Computed values

At the r2SCAN+U level, tetragonal BiCrGeO6 (space group P42nm) shows a Bi root mean square displacement (1D RMSD) at 298 K of 0.053 angstrom, a Cr root mean square displacement (1D RMSD) at 298 K of 0.054 angstrom, a Ge root mean square displacement (1D RMSD) at 298 K of 0.055 angstrom and an O root mean square displacement (1D RMSD) at 298 K of 0.073 angstrom. At the r2SCAN+U level, garnet-type Al2Co3O12Si3 shows a Co root mean square displacement (1D RMSD) at 298 K of 0.096 angstrom, an Al root mean square displacement (1D RMSD) at 298 K of 0.059 angstrom, a Si root mean square displacement (1D RMSD) at 298 K of 0.055 angstrom and an O root mean square displacement (1D RMSD) at 298 K of 0.071 angstrom. At the r2SCAN+U level, tetragonal F6Ni2Pd (space group P42/mnm) shows a Ni root mean square displacement (1D RMSD) at 298 K of 0.077 angstrom, a Pd root mean square displacement (1D RMSD) at 298 K of 0.076 angstrom and a F root mean square displacement (1D RMSD) at 298 K of 0.105 angstrom. According to r2SCAN+rVV10, alpha-anhydrous magnesium chloride has a Mg root mean square displacement (1D RMSD) at 298 K of 0.124 angstrom and a Cl root mean square displacement (1D RMSD) at 298 K of 0.120 angstrom. According to r²SCAN, cubic monocalcium gallate (space group Fd-3m) has a Ca root mean square displacement (1D RMSD) at 298 K of 0.081 angstrom, a Ga root mean square displacement (1D RMSD) at 298 K of 0.074 angstrom and an O root mean square displacement (1D RMSD) at 298 K of 0.086 angstrom. At the r2SCAN+U level, trigonal BaCoO8V2 (space group P-3) shows a Ba root mean square displacement (1D RMSD) at 298 K of 0.104 angstrom, a Co root mean square displacement (1D RMSD) at 298 K of 0.071 angstrom, a V root mean square displacement (1D RMSD) at 298 K of 0.076 angstrom and an O root mean square displacement (1D RMSD) at 298 K of 0.101 angstrom. At the r²SCAN level, CrB-type nickel monoboride shows a Ni root mean square displacement (1D RMSD) at 298 K of 0.064 angstrom and a B root mean square displacement (1D RMSD) at 298 K of 0.067 angstrom. At the r²SCAN level, rhombohedral CaN2Sn (space group R-3m) shows a Ca root mean square displacement (1D RMSD) at 298 K of 0.069 angstrom, a Sn root mean square displacement (1D RMSD) at 298 K of 0.056 angstrom and a N root mean square displacement (1D RMSD) at 298 K of 0.067 angstrom. According to r²SCAN, monoclinic GeLu2O5 (space group C2/c) has a Lu root mean square displacement (1D RMSD) at 298 K of 0.070 angstrom, a Ge root mean square displacement (1D RMSD) at 298 K of 0.065 angstrom and an O root mean square displacement (1D RMSD) at 298 K of 0.092 angstrom. At the r²SCAN level, cubic Cr4Se8Si (space group F-43m) shows a Cr root mean square displacement (1D RMSD) at 298 K of 0.089 angstrom, a Si root mean square displacement (1D RMSD) at 298 K of 0.083 angstrom and a Se root mean square displacement (1D RMSD) at 298 K of 0.089 angstrom. At the r²SCAN level, triclinic Cs2GeLi2O4 (space group P-1) shows a Cs root mean square displacement (1D RMSD) at 298 K of 0.141 angstrom, a Li root mean square displacement (1D RMSD) at 298 K of 0.120 angstrom, a Ge root mean square displacement (1D RMSD) at 298 K of 0.093 angstrom and an O root mean square displacement (1D RMSD) at 298 K of 0.120 angstrom. According to r²SCAN, tetragonal KLaNaO5Ta (space group P4/nmm) has a K root mean square displacement (1D RMSD) at 298 K of 0.162 angstrom, a Na root mean square displacement (1D RMSD) at 298 K of 0.096 angstrom, a La root mean square displacement (1D RMSD) at 298 K of 0.074 angstrom, a Ta root mean square displacement (1D RMSD) at 298 K of 0.069 angstrom and an O root mean square displacement (1D RMSD) at 298 K of 0.100 angstrom.